Calculated properties

According to HSE06 hybrid DFT, Ti-doped wurtzite Zn0.67Mg0.33O with Ti on 2.08% of cation sites and charge-compensating vacancies on 2.08% of cation sites (stress-free, one quasi-random Zn30Mg16TiO48 cell, single domain) (remark: not checked against measurements) has a piezoelectric tensor element e33 of 1.27 C m⁻², a piezoelectric tensor element e31 of -0.53 C m⁻², a piezoelectric tensor element e15 of -0.38 C m⁻² and an e31,f of -1.21 C m⁻².
At the r2SCAN meta-GGA level, wurtzite GaN with 16.7% B on the cation sublattice ((0001) film at 0% biaxial strain, one quasi-random Ga40B8N48 cell, single domain) (remark: not checked against measurements; functionals disagree widely) shows a piezoelectric tensor element e33 of 0.03 C m⁻².
According to r2SCAN+rVV10, wurtzite AlN with Sb on 16.7% of the cation sites (stress-free, one quasi-random Al40Sb8N48 cell, single domain) (remark: not checked against measurements) has a piezoelectric tensor element e33 of 0.90 C m⁻², a piezoelectric tensor element e31 of -0.12 C m⁻², a piezoelectric tensor element e15 of -0.11 C m⁻² and an e31,f of -0.38 C m⁻².
At the r2SCAN+rVV10 level, wurtzite-structure AlN containing 4.17 at.% magnesium and 4.17 at.% zirconium relative to total cations (stress-free, one quasi-random Al44Mg2Zr2N48 cell, single domain) (remark: not checked against measurements) shows a piezoelectric tensor element e33 of 1.72 C m⁻², a piezoelectric tensor element e31 of -0.63 C m⁻², a piezoelectric tensor element e15 of -0.32 C m⁻² and an e31,f of -1.21 C m⁻².
According to r2SCAN meta-GGA, wurtzite AlN with Zn on 16.7% of the cation sites and Zr on 16.7% of the cation sites ((0001) film at -3% biaxial strain, one quasi-random Al32Zn8Zr8N48 cell, single domain) (remark: not checked against measurements) has a piezoelectric tensor element e33 of 1.34 C m⁻², a piezoelectric tensor element e31 of -0.79 C m⁻², a piezoelectric tensor element e15 of -0.57 C m⁻² and an e31,f of -1.29 C m⁻².
At the r2SCAN meta-GGA level, HfO2:Zr (Pca2₁, Zr on 25% of cation sites) (stress-free, one quasi-random Hf24Zr8O64 cell, single domain, axis 1 the long one and 3 along the polarization as counted from fluorite) (remark: not checked against measurements) shows a piezoelectric tensor element e33 of -1.32 C m⁻², a piezoelectric tensor element e31 of -1.84 C m⁻², a piezoelectric tensor element e32 of -1.55 C m⁻², a piezoelectric tensor element e15 of -0.29 C m⁻² and a piezoelectric tensor element e24 of 0.66 C m⁻².
At the GGA-PBEsol level, the polar Pca2₁ phase of Hf0.5Zr0.5O2 with 12.5 cat.% Gd and compensating vacancies on 3.12% of O sites ((111) film at 0% biaxial strain, one quasi-random Hf14Zr14Gd4O62 cell, single domain, axis 1 the long one and 3 along the polarization as counted from fluorite) (remark: not checked against measurements) shows a piezoelectric tensor element e33 of -0.63 C m⁻², a piezoelectric tensor element e31 of -0.01 C m⁻², a piezoelectric tensor element e32 of -0.98 C m⁻², a piezoelectric tensor element e15 of 0.23 C m⁻² and a piezoelectric tensor element e24 of 0.77 C m⁻².
According to r2SCAN+rVV10, Hf-doped wurtzite GaN with Hf on 12.5% of cation sites and charge-compensating vacancies on 4.17% of cation sites (stress-free, one quasi-random Ga40Hf6N48 cell, single domain) (remark: not checked against measurements) has a piezoelectric tensor element e33 of 1.44 C m⁻², a piezoelectric tensor element e31 of -0.38 C m⁻², a piezoelectric tensor element e15 of -0.26 C m⁻² and an e31,f of -0.89 C m⁻².
At the GGA-PBEsol level, wurtzite-structure AlN containing 4.17 at.% calcium and 4.17 at.% silicon relative to total cations (stress-free, one quasi-random Al44Ca2Si2N48 cell, single domain) (remark: not checked against measurements) shows a piezoelectric tensor element e33 of 1.56 C m⁻², a piezoelectric tensor element e31 of -0.62 C m⁻², a piezoelectric tensor element e15 of -0.37 C m⁻² and an e31,f of -1.12 C m⁻².
According to r2SCAN+rVV10, wurtzite ZnO ((0001) film at -3% biaxial strain, single domain) (remark: not checked against measurements) has a piezoelectric tensor element e33 of 1.00 C m⁻², a piezoelectric tensor element e31 of -0.86 C m⁻², a piezoelectric tensor element e15 of -0.67 C m⁻² and an e31,f of -1.32 C m⁻².
At the r2SCAN meta-GGA level, polar orthorhombic (Pca21) HfO2 with Mg on 3.12% of the cation sites and compensating vacancies on 1.56% of the O sites ((111) film at +1% biaxial strain, one quasi-random Hf31MgO63 cell, single domain, axis 1 the long one and 3 along the polarization as counted from fluorite) (remark: not checked against measurements) shows a piezoelectric tensor element e33 of -1.18 C m⁻², a piezoelectric tensor element e31 of -2.19 C m⁻², a piezoelectric tensor element e32 of -1.52 C m⁻², a piezoelectric tensor element e15 of -0.38 C m⁻² and a piezoelectric tensor element e24 of 0.56 C m⁻².
At the DFT-LDA level, cation-codoped polar orthorhombic ZrO2 containing In (12.5% of cation sites) and Ta (12.5% of cation sites) (stress-free, one quasi-random Zr24In4Ta4O64 cell, single domain, axis 1 the long one and 3 along the polarization as counted from fluorite) (remark: not checked against measurements) shows a piezoelectric tensor element e33 of -1.87 C m⁻², a piezoelectric tensor element e31 of -1.84 C m⁻², a piezoelectric tensor element e32 of -1.68 C m⁻², a piezoelectric tensor element e15 of -0.24 C m⁻² and a piezoelectric tensor element e24 of 0.72 C m⁻².
According to r2SCAN meta-GGA, polar orthorhombic ZrO2 (S.G. 29, Pca21), 1.56% O site vacancies, uncompensated (stress-free, Zr32O63 cell, single domain, axis 1 the long one and 3 along the polarization as counted from fluorite) (remark: not checked against measurements) has a piezoelectric tensor element e33 of -1.65 C m⁻², a piezoelectric tensor element e31 of -1.82 C m⁻², a piezoelectric tensor element e32 of -1.87 C m⁻², a piezoelectric tensor element e15 of -0.28 C m⁻² and a piezoelectric tensor element e24 of 0.73 C m⁻².
According to r2SCAN+rVV10, cation-codoped polar orthorhombic HfO2 containing Si (3.12% of cation sites) and Sn (3.12% of cation sites) (stress-free, one quasi-random Hf30SiSnO64 cell, single domain, axis 1 the long one and 3 along the polarization as counted from fluorite) (remark: not checked against measurements) has a piezoelectric tensor element e33 of -1.74 C m⁻², a piezoelectric tensor element e31 of -2.41 C m⁻², a piezoelectric tensor element e32 of -1.65 C m⁻², a piezoelectric tensor element e15 of -0.47 C m⁻² and a piezoelectric tensor element e24 of 0.91 C m⁻².
At the r2SCAN+rVV10 level, ZrO2:Ti (Pca2₁, Ti on 6.25% of cation sites) ((111) film at +1% biaxial strain, one quasi-random Zr30Ti2O64 cell, single domain, axis 1 the long one and 3 along the polarization as counted from fluorite) (remark: not checked against measurements) shows a piezoelectric tensor element e33 of -2.07 C m⁻², a piezoelectric tensor element e31 of -3.10 C m⁻², a piezoelectric tensor element e32 of -2.55 C m⁻², a piezoelectric tensor element e15 of -0.51 C m⁻² and a piezoelectric tensor element e24 of 0.66 C m⁻².
At the r2SCAN+rVV10 level, wurtzite-structure AlN containing 16.7 at.% magnesium and 8.33 at.% vanadium relative to total cations (stress-free, one quasi-random Al36Mg8V4N48 cell, single domain) (remark: not checked against measurements) shows a piezoelectric tensor element e33 of 1.62 C m⁻², a piezoelectric tensor element e31 of -0.54 C m⁻², a piezoelectric tensor element e15 of -0.24 C m⁻² and an e31,f of -1.15 C m⁻².
At the GGA-PBEsol level, wurtzite AlN with Sc on 8.33% of the cation sites ((0001) film at 0% biaxial strain, one quasi-random Al44Sc4N48 cell, single domain) (remark: not checked against measurements) shows a piezoelectric tensor element e33 of 1.83 C m⁻², a piezoelectric tensor element e31 of -0.68 C m⁻², a piezoelectric tensor element e15 of -0.32 C m⁻² and an e31,f of -1.38 C m⁻².
According to r2SCAN meta-GGA, the noncentrosymmetric orthorhombic Pca2₁ polymorph of HfO2 ((011) film at -3% biaxial strain, single domain, axis 1 the long one and 3 along the polarization as counted from fluorite) (remark: not checked against measurements) has a piezoelectric tensor element e33 of -1.34 C m⁻², a piezoelectric tensor element e31 of -0.86 C m⁻², a piezoelectric tensor element e32 of -1.19 C m⁻², a piezoelectric tensor element e15 of 0.05 C m⁻² and a piezoelectric tensor element e24 of 0.93 C m⁻².
At the HSE06 hybrid DFT level, wurtzite AlN with In on 16.7% of the cation sites (stress-free, one quasi-random Al40In8N48 cell, single domain) (remark: not checked against measurements) shows a piezoelectric tensor element e33 of 1.37 C m⁻², a piezoelectric tensor element e31 of -0.59 C m⁻², a piezoelectric tensor element e15 of -0.35 C m⁻² and an e31,f of -0.99 C m⁻².
At the r2SCAN meta-GGA level, the polar Pca2₁ phase of HfO2 with 6.25 cat.% Er and compensating vacancies on 1.56% of O sites ((001) film at -2% biaxial strain, one quasi-random Hf30Er2O63 cell, single domain, axis 1 the long one and 3 along the polarization as counted from fluorite) (remark: not checked against measurements) shows a piezoelectric tensor element e33 of -0.64 C m⁻², a piezoelectric tensor element e31 of -0.80 C m⁻², a piezoelectric tensor element e32 of -1.39 C m⁻², a piezoelectric tensor element e15 of -0.02 C m⁻² and a piezoelectric tensor element e24 of 0.74 C m⁻².
At the DFT-LDA level, wurtzite AlN with 41.7% Sc on the cation sublattice ((0001) film at -1% biaxial strain, one quasi-random Al28Sc20N48 cell, single domain) (remark: not checked against measurements; functionals disagree widely) shows a piezoelectric tensor element e33 of 2.95 C m⁻².
According to DFT-LDA, wurtzite Al0.67Sc0.33N co-doped with Si on 8.33% of cation sites and C on 8.33% of anion sites (stress-free, one quasi-random Al28Sc16Si4C4N44 cell, single domain) (remark: not checked against measurements) has a piezoelectric tensor element e33 of 3.11 C m⁻², a piezoelectric tensor element e31 of -0.86 C m⁻², a piezoelectric tensor element e15 of -0.23 C m⁻² and an e31,f of -3.06 C m⁻².
At the r2SCAN meta-GGA level, wurtzite AlN with 25% Nd on the cation sublattice (stress-free, one quasi-random Al36Nd12N48 cell, single domain) (remark: not checked against measurements) shows a piezoelectric tensor element e33 of 1.35 C m⁻², a piezoelectric tensor element e31 of -0.66 C m⁻², a piezoelectric tensor element e15 of -0.51 C m⁻² and an e31,f of -1.17 C m⁻².
At the GGA-PBEsol level, Zr-doped wurtzite AlN with Zr on 18.8% of cation sites and charge-compensating vacancies on 6.25% of cation sites (stress-free, one quasi-random Al36Zr9N48 cell, single domain) (remark: not checked against measurements) shows a piezoelectric tensor element e33 of 2.11 C m⁻², a piezoelectric tensor element e31 of -0.57 C m⁻², a piezoelectric tensor element e15 of -0.31 C m⁻² and an e31,f of -1.61 C m⁻².